Computed values

Task: estimate the harmonic transition-state theory on rev-vdW-DF2 result for the elementary step CH3OH* → CH3O* + H* on Rh(211) precovered with 1.7 cyclopentadienyl groups per nm² (1.78 nm² cell) (remark: this method missed its lab check on clean surfaces' barriers; the search may have missed a lower arrangement of the layer).
Answer: log10 of the forward rate constant in s⁻¹ (200 °C) 8.9, log10 of the forward rate constant in s⁻¹ (300 °C) 9.7, log10 of the forward rate constant in s⁻¹ (400 °C) 10.2 and log10 of the backward rate constant in s⁻¹ (300 °C, per site at unit coverages) 3.7

Q: What does harmonic transition-state theory on optB88-vdW//rev-vdW-DF2 give for the splitting of surface-bound HCOOH into surface-bound COOH and H on the molybdenum (110) surface already carrying 2.3 ethylcyclopentadienyl ligands per square nanometer (1.75 nm² cell) (remark: the same calculation in rev-vdW-DF2 missed its lab check on clean surfaces' barriers; the barrier may be far too high, as the path may not begin at the reactant's lowest pose)?
A: The log10 of the forward rate constant in s⁻¹ (200 °C) is 9.1, the log10 of the forward rate constant in s⁻¹ (300 °C) is 9.9, the log10 of the forward rate constant in s⁻¹ (400 °C) is 10.4 and the log10 of the backward rate constant in s⁻¹ (300 °C, per site at unit coverages) is 6.7.

Q: What does harmonic transition-state theory on optB88-vdW//rev-vdW-DF2 give for the reaction Ir(EtCp)(cod)* → Ir(cyclo[C(CHCH3)CHCHCHCH])(cod)* + H* on Ir(211) (cod: 1,5-cyclooctadiene) (remark: the same calculation in rev-vdW-DF2 missed its lab check on barriers; an adsorbate's ring lies on the surface, and has nearly left its metal)?
A: The log10 of the forward rate constant in s⁻¹ (200 °C) is 5.7, the log10 of the forward rate constant in s⁻¹ (300 °C) is 7.1, the log10 of the forward rate constant in s⁻¹ (400 °C) is 8.0 and the log10 of the backward rate constant in s⁻¹ (300 °C, per site at unit coverages) is -4.3.

Q: What does harmonic transition-state theory on r2SCAN+rVV10//rev-vdW-DF2 give for N2H4(ads) → NH2NH(ads) + H(ads) on Ru(10-15) with 2.2 nm⁻² of preadsorbed trimethylenemethane (1.35 nm² cell, tmm: trimethylenemethane) (remark: the same calculation in rev-vdW-DF2 missed its lab check on clean surfaces' barriers; the layer rearranges into a lower form than its reference; the layer has a lower arrangement that the search missed; counts from the reactant's rearranged layer; the search may have missed a lower arrangement of the layer)?
A: The log10 of the forward rate constant in s⁻¹ (200 °C) is 8.5, the log10 of the forward rate constant in s⁻¹ (300 °C) is 9.4, the log10 of the forward rate constant in s⁻¹ (400 °C) is 10.0 and the log10 of the backward rate constant in s⁻¹ (300 °C, per site at unit coverages) is 3.3.

Q: What does harmonic transition-state theory on RPBE//rev-vdW-DF2 give for the elementary reaction Al(CH3)2Cl* → Al(CH3)Cl* + CH3* on the Al-terminated (001) surface of θ-phase CuAl2 with chlorine preadsorbed at 8.2 atoms/nm² (1.46 nm² cell) (remark: the surface itself rearranges; the layer rearranges into a higher form than its reference, and a lower one may exist; only an estimate, as no saddle converged; may be too fast, as any rise to the separated fragments isn't counted; the reactant is unbound in this method, so this means little)?
A: The log10 of the forward rate constant in s⁻¹ (200 °C) is -25.3, the log10 of the forward rate constant in s⁻¹ (300 °C) is -19.2 and the log10 of the forward rate constant in s⁻¹ (400 °C) is -15.0.

Q: What does harmonic transition-state theory on rev-vdW-DF2 give for loss of one Cl atom from adsorbed AlH(CH3)Cl to the surface, forming AlH(CH3)* and Cl*, on Al-terminated NiAl(100) (remark: this method missed its lab check on barriers)?
A: The log10 of the forward rate constant in s⁻¹ (200 °C) is 11.3, the log10 of the forward rate constant in s⁻¹ (300 °C) is 11.6, the log10 of the forward rate constant in s⁻¹ (400 °C) is 11.9, the log10 of the backward rate constant in s⁻¹ (300 °C, per site at unit coverages) is 8.8 and the log10 of the reaction probability per collision from the gas (300 °C) is 0.0.

Q: What does harmonic transition-state theory on rev-vdW-DF2 give for the elementary step CHNH* → CNH* + H* on the Al/Cu-terminated η2-CuAl(001) surface, with cell axes ordered b < c < a (remark: this method missed its lab check on barriers)?
A: The log10 of the forward rate constant in s⁻¹ (200 °C) is -2.8, the log10 of the forward rate constant in s⁻¹ (300 °C) is 0.0, the log10 of the forward rate constant in s⁻¹ (400 °C) is 2.0 and the log10 of the backward rate constant in s⁻¹ (300 °C, per site at unit coverages) is 8.9.

Task: estimate the harmonic transition-state theory on optB88-vdW//rev-vdW-DF2 result for the SiI-elimination step cyclo[CH(SiI)CHCHCHCH]* → (Cp)* + SiI* on a Ni/Si-terminated NiSi(010) slab (cell axes ordered b < a < c) (remark: the same calculation in rev-vdW-DF2 missed its lab check on barriers).
Answer: log10 of the forward rate constant in s⁻¹ (200 °C) 6.9, log10 of the forward rate constant in s⁻¹ (300 °C) 8.1, log10 of the forward rate constant in s⁻¹ (400 °C) 9.0 and log10 of the backward rate constant in s⁻¹ (300 °C, per site at unit coverages) 6.2

Q: What does harmonic transition-state theory on rev-vdW-DF2 give for the reaction Ti(CH3)Cl3* + H* → TiCl3* + CH4* on Al-terminated γ-TiAl(110) precovered with 8.8 H per nm² (1.37 nm² cell) (remark: this method missed its lab check on clean surfaces' barriers; may be too fast, as any rise to the separated fragments isn't counted)?
A: The log10 of the forward rate constant in s⁻¹ (200 °C, per site at unit coverages) is 4.1, the log10 of the forward rate constant in s⁻¹ (300 °C, per site at unit coverages) is 5.8 and the log10 of the forward rate constant in s⁻¹ (400 °C, per site at unit coverages) is 7.0.